crystal & space group & case & functional & electronic density of states near the Fermi level (within about 0.4 eV) [states/eV per atom] \\
\hline
HfZr4Zn3 & P4/mmm & Ti substituting for Zr (next to 4 Hf, 4 Zn and 4 Zr), 1 in 16 & r²SCAN+SOC & 0.759 \\
titanium vanadium antimonide TiV₂Sb & P4₂/mmc, #131 & - & v2-sregTM & 1.208 \\